DFT results

According to DD-r2SCANH with spin-orbit coupling, Cd2SeS (I-42d) has a smallest vertical gap relative to the band gap E_g, both from DD-r2SCANH of 0.00 eV.
At the DD-r2SCANH with spin-orbit coupling level, monoclinic cobalt diarsenide shows a smallest vertical gap relative to the band gap E_g, both from DD-r2SCANH of 0.08 eV.
At the DD-r2SCANH with spin-orbit coupling level, CuCdSeI (Pna2_1) shows a smallest vertical gap relative to the band gap E_g, both from DD-r2SCANH of 0.00 eV.
At the DD-r2SCANH level, SmZnPO (R-3m) (remark: 4f levels left out) shows a smallest vertical gap relative to the band gap E_g, both from DD-r2SCANH of 0.16 eV.
According to DD-r2SCANH with spin-orbit coupling, GaAlSb2 (P-4m2) has a smallest vertical gap relative to the band gap E_g, both from DD-r2SCANH of 0.17 eV.
According to DD-r2SCANH, T2-MgAl2C2 has a smallest vertical gap relative to the band gap E_g, both from DD-r2SCANH of 1.34 eV.
At the DD-r2SCANH with spin-orbit coupling level, NaAlTe2 (I4/mcm) shows a smallest vertical gap relative to the band gap E_g, both from DD-r2SCANH of 0.11 eV.
At the DD-r2SCANH with spin-orbit coupling level, Sr2CuZn2P3 (P6_3/mmc) shows a smallest vertical gap relative to the band gap E_g, both from DD-r2SCANH of 0.21 eV.
At the DD-r2SCANH with spin-orbit coupling level, La3ScO6 (R-3) shows a smallest vertical gap relative to the band gap E_g, both from DD-r2SCANH of 0.00 eV.
According to DD-r2SCANH with spin-orbit coupling, TlAsO2 (Pca2_1) has a smallest vertical gap relative to the band gap E_g, both from DD-r2SCANH of 0.37 eV.
According to DD-r2SCANH with spin-orbit coupling, barium metatantalate (Pbam) has a smallest vertical gap relative to the band gap E_g, both from DD-r2SCANH of 0.60 eV.
According to DD-r2SCANH with spin-orbit coupling, Zn2PN3 (Cmc21) has a smallest vertical gap relative to the band gap E_g, both from DD-r2SCANH of 0.82 eV.
According to DD-r2SCANH, Ba4Tm6O13 (Iba2) (remark: 4f levels left out) has a smallest vertical gap relative to the band gap E_g, both from DD-r2SCANH of 0.00 eV.
At the DD-r2SCANH level, RaCaDy4O8 (Pmc21) (remark: 4f levels left out) shows a smallest vertical gap relative to the band gap E_g, both from DD-r2SCANH of 0.00 eV.
According to DD-r2SCANH, Rb2NdP5O15 (Cc) (remark: 4f levels left out) has a smallest vertical gap relative to the band gap E_g, both from DD-r2SCANH of 0.08 eV.
According to DD-r2SCANH, LiSiS2 (P2/m) has a smallest vertical gap relative to the band gap E_g, both from DD-r2SCANH of 0.05 eV.
At the DD-r2SCANH with spin-orbit coupling level, α-ZnP2 (P43212) shows a smallest vertical gap relative to the band gap E_g, both from DD-r2SCANH of 0.12 eV.
At the DD-r2SCANH with spin-orbit coupling level, Ga3SiCN3 (Pm) shows a smallest vertical gap relative to the band gap E_g, both from DD-r2SCANH of 0.00 eV.
According to DD-r2SCANH with spin-orbit coupling, CuMg2InSe4 (I-42m) has a smallest vertical gap relative to the band gap E_g, both from DD-r2SCANH of 0.00 eV.
According to DD-r2SCANH, ErO(NO3) (Aem2) (remark: 4f levels left out) has a smallest vertical gap relative to the band gap E_g, both from DD-r2SCANH of 0.29 eV.
According to DD-r2SCANH, Li2Ti4O9 (P-3c1) has a smallest vertical gap relative to the band gap E_g, both from DD-r2SCANH of 0.10 eV.
At the DD-r2SCANH level, CaNd3O4Se2Br (Amm2) (remark: 4f levels left out) shows a smallest vertical gap relative to the band gap E_g, both from DD-r2SCANH of 0.00 eV.
At the DD-r2SCANH with spin-orbit coupling level, ZnSc2S4 (Fd-3m) shows a smallest vertical gap relative to the band gap E_g, both from DD-r2SCANH of 0.00 eV.
According to DD-r2SCANH with spin-orbit coupling, LiSrB3S6 (Cc) has a smallest vertical gap relative to the band gap E_g, both from DD-r2SCANH of 0.09 eV.
According to DD-r2SCANH with spin-orbit coupling, CaZrTi2O7 (P-1) has a smallest vertical gap relative to the band gap E_g, both from DD-r2SCANH of 0.05 eV.
At the DD-r2SCANH with spin-orbit coupling level, AgCdAlTe3 (I-42d) shows a smallest vertical gap relative to the band gap E_g, both from DD-r2SCANH of 0.00 eV.
According to DD-r2SCANH with spin-orbit coupling, defect chalcopyrite mercury thiogallate has a smallest vertical gap relative to the band gap E_g, both from DD-r2SCANH of 0.00 eV.
At the DD-r2SCANH with spin-orbit coupling level, X1-lanthanum oxyorthosilicate shows a smallest vertical gap relative to the band gap E_g, both from DD-r2SCANH of 0.06 eV.
At the DD-r2SCANH with spin-orbit coupling level, zinc blende magnesium selenide shows a smallest vertical gap relative to the band gap E_g, both from DD-r2SCANH of 0.00 eV.
According to DD-r2SCANH with spin-orbit coupling, HgZn2Te3 (Imm2) has a smallest vertical gap relative to the band gap E_g, both from DD-r2SCANH of 0.00 eV.
According to DD-r2SCANH, TmYO3 (C2) (remark: 4f levels left out) has a smallest vertical gap relative to the band gap E_g, both from DD-r2SCANH of 0.04 eV.
At the DD-r2SCANH level, Li2SiS3 (Cmc21) shows a smallest vertical gap relative to the band gap E_g, both from DD-r2SCANH of 0.23 eV.